First-principles data

1. pristine Cu2O(111), O atom (bonded to H and C; donating an H bond to O) of intact adsorbed hexafluoroacetylacetone (enol), surface coverage 0.81 nm⁻²: PBEsol ΔSCF on r²SCAN+rVV10 geometries (remark: its lab check passed, but had no case like this; another termination may be more stable; the surface is metastable, as it has a lower form; includes a rearrangement of the slab; at best metastable, as a reacted form is lower) EB(O 1s) (adsorbate-free surface E_vac = 0, calibrated to one experimental line) 537.62 eV, XPS chemical shift of O 1s from the substrate component 1.61 eV
2. hydroxylated hexagonal La2O3(0001) (10.0 OH/nm²), O atom (bonded to H and C, and to La of the surface; accepting 2 H bonds from O, donating an H bond to O) of intact adsorbed iPrOH, surface coverage 0.83 nm⁻²: r²SCAN ΔSCF on r²SCAN+rVV10 geometries (remark: its lab check passed, but had no case like this; one of several forms of this termination; the surface is metastable, as it has a lower form; a little less sure, as it converged slowly) EB(O 1s) (adsorbate-free surface E_vac = 0, calibrated to one experimental line) 535.82 eV
3. low-cristobalite SiO2 (101) facet terminated by single silanols at 4.9/nm², surface O atom (bonded to H and Si, and to La of the adsorbate; 0.2 Å below the adsorbate-free surface's top heavy atom) beside the adsorbed product of the step O-La(C5H5)2* + O3 → O-La(C5H5)(C5H5O3)* (earlier: LaCp3 binds at O-H and loses Cp as CpH), surface coverage 0.61 nm⁻²: r²SCAN ΔSCF on r²SCAN+rVV10 geometries (remark: its lab check passed, but had no case like this; the product may have lower forms) EB(O 1s) (adsorbate-free surface E_vac = 0, calibrated to one experimental line) 537.94 eV, XPS chemical shift of O 1s from the substrate component -0.03 eV, initial-state contribution to the substrate-referenced oxygen 1s binding-energy shift 0.37 eV, screening component of the substrate-referenced oxygen 1s binding-energy shift -0.40 eV
4. amorphous Al2O3 between Pt(111) electrodes, O atom (bonded to 2 Al at 1.74 to 1.75 Å and 1 Pt at 2.07 Å; 1.9 Å into the amorphous Al2O3 from the electrode's outer plane) in a stack: LAK ΔSCF on r²SCAN geometries (remark: atoms' shifts narrowly missed their lab check; one small model of the interface; the oxide's binding energies are probably too high) O 1s XPS peak position in binding energy (EF = 0, calibrated to one measured peak) 529.58 eV
5. α-Al2O3 (0001) (hydroxylated, bridging OH: 15.3 nm⁻²), surface O atom (bonded to 2 Al, and to W of the adsorbate; accepting an H bond from O; level with the adsorbate-free surface's top heavy atom) beside the adsorbed product of the step O-H* + W(NtBu)2(NMe2)2 → O-W(NtBu)2(NMe2)* + HNMe2, surface coverage 0.73 nm⁻²: HSE06 ΔSCF on r²SCAN+rVV10 geometries (remark: its lab check passed, but had no case like this; the product may have lower forms) EB(O 1s) (adsorbate-free surface E_vac = 0, calibrated to one experimental line) 533.57 eV, XPS chemical shift of O 1s from the substrate component -0.58 eV
6. amorphous Ta2O5 with 4.7 OH per nm², surface O atom (bonded to 2 Ta, and to Hf of the adsorbate; 1.9 Å below the adsorbate-free surface's top heavy atom) beside the adsorbed product of the step O-H* + O-Hf(NEtMe)3* → (O)2Hf(NEtMe)2* + HNEtMe (earlier: Hf(NEtMe)4 binds at O-H and loses NEtMe as HNEtMe), coverage 0.79 per nm²: HSE06 ΔSCF on r²SCAN+rVV10 geometries (remark: its lab check passed, but had no case like this; one small patch, and a learned potential made the glass; the surface is metastable, as it has a lower form; the product may have lower forms) EB(O 1s) (adsorbate-free surface E_vac = 0, calibrated to one experimental line) 535.19 eV, XPS chemical shift of O 1s from the substrate component -0.12 eV
7. hydroxylated wurtzite ZnO(0001), with 5.6 bridging OH per nm², surface O atom (bonded to H and 2 Zn; accepting an H bond from O; 0.2 Å above the adsorbate-free surface's top heavy atom) beside intact adsorbed SiF4, coverage 0.92 per nm²: HSE06 ΔSCF on r²SCAN+rVV10 geometries (remark: its lab check passed, but had no case like this; the slab has an unscreened polarization field; the slab's own field lowers the top's lines by roughly 0.2 eV against the substrate's; a bond of the surface opens) EB(O 1s) (adsorbate-free surface E_vac = 0, calibrated to one experimental line) 534.59 eV, XPS chemical shift of O 1s from the substrate component 1.48 eV
8. a-Si3N4 whose surface holds 4.3 F and 4.3 NH per nm², O atom (bonded to 2 Si of the surface) of adsorbed atomic O, surface coverage 0.86 nm⁻²: r²SCAN ΔSCF on r²SCAN+rVV10 geometries (remark: its lab check passed, but had no case like this; one small patch, and a learned potential made the glass; the surface is metastable, as it has a lower form; a bond of the surface opens) EB(O 1s) (adsorbate-free surface E_vac = 0, calibrated to one experimental line) 537.27 eV